Simulation summary

formula & space group & method & result \\
\hline
PbNiCr2O8 & P-3m1 & r²SCAN+U & heat of formation -1.59 eV per atom \\
Ca5In3 & P-62m & r²SCAN & DOS at E$_{F}$ 0.24 per eV per atom \\
ZnPbRbBr$_{5}$ & C2/c & r²SCAN+rVV10 & average Bader charge of Rb 0.86 e; average Bader charge of Pb 1.21 e; average Bader charge of Zn 1.04 e; average Bader charge of Br -0.62 e \\
In$_{4}$PdYb & Cmcm & r²SCAN & average Bader charge of Yb 1.37 e; average Bader charge of Pd -1.05 e; average Bader charge of In -0.08 e \\